Calculated properties

low-density amorphous InGaZnO4 (5.24 g/cm³), Ga atom (bonded to 4 O; 3.46 Å from the defect) at an O vacancy holding two H (charge +2; as one H on metal and a hydroxyl; the missing O was bonded to 2 In and 2 Zn; nearest metals Zn at 1.9 Å, Zn at 2.0 Å, In at 2.3 Å, In at 2.7 Å and Ga at 3.5 Å) by DFT-r2SCAN (remark: such values missed their lab check; a learned potential made the glass) -> ⁷¹Ga quadrupole coupling constant (C_Q) 16.6 MHz, EFG asymmetry parameter η 0.12
amorphous 2:1:2 indium-gallium-zinc oxide, Ga atom (bonded to 4 O; 2.45 Å from the defect) at interstitial H (charge -1; as a hydroxyl; nearest metals Zn at 2.3 Å, Ga at 2.5 Å, Ga at 2.5 Å, Zn at 2.6 Å and Zn at 2.8 Å) by HSE06 on r2SCAN geometries (remark: such values missed their lab check; a learned potential made the glass; metals trap two of the electrons, and in HSE06 such forms are almost never as stable as charge +1) -> ⁷¹Ga quadrupole coupling constant (C_Q) 13.3 MHz
amorphous In-Ga-Zn oxide (In:Ga:Zn = 1:3:2), Ga atom (bonded to 4 O at 1.80 to 1.87 Å) (the higher in coupling of 2 such), defect-free, quenched sample 7 by LAK on r2SCAN geometries (remark: such values missed their lab check; a learned potential made the glass) -> ⁷¹Ga quadrupole coupling constant (C_Q) 17.0 MHz
amorphous 4:2:3 indium-gallium-zinc oxide, Ga atom (neighbours O at 1.81, 1.83 and 1.85 Å; H at 1.64 Å; nearest metal Ga at 2.99 Å; 1.63 Å from the defect) at an O vacancy holding one H (charge +1; as H on metal; the missing O was bonded to 2 In and 1 Ga; nearest metals Ga at 1.6 Å, In at 2.1 Å, In at 2.9 Å, In at 3.1 Å and Ga at 3.2 Å) by HSE06 on r2SCAN geometries (remark: such values missed their lab check; a learned potential made the glass) -> ⁷¹Ga quadrupole coupling constant (C_Q) 13.1 MHz, EFG asymmetry parameter η 0.28
amorphous In-Ga-Zn oxide (In:Ga:Zn = 2:1:1), Ga atom (bonded to 4 O; 3.83 Å from the defect) at interstitial H (charge +1; as a hydroxyl; nearest metals In at 2.4 Å, In at 2.5 Å, Ga at 2.6 Å, In at 2.8 Å and In at 3.0 Å) by DFT-r2SCAN (remark: such values missed their lab check; a learned potential made the glass) -> ⁷¹Ga quadrupole coupling constant (C_Q) 18.0 MHz, EFG asymmetry parameter η 0.85
amorphous 5:1:3 indium-gallium-zinc oxide, Ga atom (bonded to 4 O; 2.53 Å from the defect) at interstitial H (charge -1; as H on metal; nearest metals In at 1.8 Å, Zn at 1.9 Å, In at 2.3 Å, Ga at 2.5 Å and Zn at 3.4 Å) by HSE06 on r2SCAN geometries (remark: such values missed their lab check; a learned potential made the glass; usually not the lowest form at this charge) -> ⁷¹Ga quadrupole coupling constant (C_Q) 12.6 MHz
amorphous Ga2O3, Ga atom (bonded to 5 O; 2.76 Å from the defect) at interstitial H (charge -1; as a hydroxyl; nearest metals Ga at 2.4 Å, Ga at 2.7 Å, Ga at 2.8 Å, Ga at 2.9 Å and Ga at 3.1 Å) by LAK on r2SCAN geometries (remark: such values missed their lab check; a learned potential made the glass; metals trap two of the electrons, and in HSE06 such forms are almost never as stable as charge +1) -> ⁷¹Ga quadrupole coupling constant (C_Q) 16.3 MHz
non-crystalline In-Ga oxide of metal composition In:Ga = 3:1, Ga atom (bonded to 4 O; 4.00 Å from the defect) at an O vacancy (charge +2; the missing O was bonded to 4 In; nearest metals In at 2.4 Å, In at 2.5 Å, In at 2.6 Å, In at 3.1 Å and In at 3.2 Å) by LAK on r2SCAN geometries (remark: such values missed their lab check; a learned potential made the glass; includes a lasting rearrangement of the glass) -> ⁷¹Ga quadrupole coupling constant (C_Q) -13.1 MHz
amorphous 1:4:1 indium-gallium-zinc oxide, Ga atom (bonded to 5 O; 3.81 Å from the defect) at interstitial H (charge +1; as a hydroxyl; nearest metals Ga at 2.3 Å, Zn at 2.5 Å, Ga at 2.5 Å, Ga at 2.5 Å and Zn at 2.8 Å) by DFT-r2SCAN (remark: such values missed their lab check; a learned potential made the glass) -> ⁷¹Ga quadrupole coupling constant (C_Q) 9.1 MHz, EFG asymmetry parameter η 0.84
non-crystalline Ga-Zn oxide of metal composition Ga:Zn = 1:1, Ga atom (bonded to 4 O; 3.52 Å from the defect) at interstitial H (charge +1; as a hydroxyl; nearest metals Zn at 2.3 Å, Zn at 2.4 Å, Zn at 2.5 Å, Zn at 2.8 Å and Zn at 3.2 Å) by HSE06 on r2SCAN geometries (remark: such values missed their lab check; a learned potential made the glass) -> ⁷¹Ga quadrupole coupling constant (C_Q) 13.6 MHz
amorphous 1:2:1 indium-gallium-zinc oxide, Ga atom (bonded to 4 O at 1.81 to 1.92 Å) (the 2nd highest in coupling of 3 such), undefected host, quenched structure no. 2 by DFT-r2SCAN (remark: such values missed their lab check; a learned potential made the glass) -> ⁷¹Ga quadrupole coupling constant (C_Q) 16.6 MHz, EFG asymmetry parameter η 0.45
non-crystalline In-Ga oxide of metal composition In:Ga = 1:1, Ga atom (bonded to 4 O at 1.81 to 1.93 Å), undefected host, quenched structure no. 3 by HSE06 on r2SCAN geometries (remark: such values missed their lab check; a learned potential made the glass) -> ⁷¹Ga quadrupole coupling constant (C_Q) -19.0 MHz
non-crystalline Ga-Zn oxide of metal composition Ga:Zn = 5:1, Ga atom (bonded to 5 O; 2.88 Å from the defect) at an O vacancy holding two H (charge 0; as two H on metals; the missing O was bonded to 2 Ga and 2 Zn; nearest metals Zn at 1.8 Å, Ga at 2.0 Å, Ga at 2.1 Å, Zn at 2.3 Å and Ga at 3.3 Å) by LAK on r2SCAN geometries (remark: such values missed their lab check; a learned potential made the glass) -> ⁷¹Ga quadrupole coupling constant (C_Q) -21.2 MHz
amorphous 4:1:1 indium-gallium-zinc oxide, Ga atom (bonded to 4 O; 3.74 Å from the defect) at an O vacancy (charge 0; the missing O was bonded to 4 In; nearest metals In at 1.6 Å, In at 2.0 Å, In at 2.2 Å, In at 2.6 Å and Ga at 3.7 Å) by DFT-r2SCAN (remark: such values missed their lab check; a learned potential made the glass; it may ionize in a larger cell) -> ⁷¹Ga quadrupole coupling constant (C_Q) 13.5 MHz, EFG asymmetry parameter η 0.26
non-crystalline In-Ga oxide of metal composition In:Ga = 1:5, Ga atom (bonded to 4 O at 1.82 to 1.88 Å) (the 3rd highest in coupling of 3 such), undefected host, quenched structure no. 1 by LAK on r2SCAN geometries (remark: such values missed their lab check; a learned potential made the glass) -> ⁷¹Ga quadrupole coupling constant (C_Q) -19.9 MHz
non-crystalline In-Ga oxide of metal composition In:Ga = 1:2, Ga atom (bonded to 4 O at 1.85 to 1.93 Å), undefected host, quenched structure no. 2 by r2SCAN with semicore states (remark: such values missed their lab check; a learned potential made the glass) -> ⁷¹Ga quadrupole coupling constant (C_Q) 16.3 MHz
amorphous 1:3:6 indium-gallium-zinc oxide, Ga atom (bonded to 4 O at 1.83 to 1.92 Å) (the higher in coupling of 2 such), undefected host, quenched structure no. 1 by LAK on r2SCAN geometries (remark: such values missed their lab check; a learned potential made the glass) -> ⁷¹Ga quadrupole coupling constant (C_Q) 20.9 MHz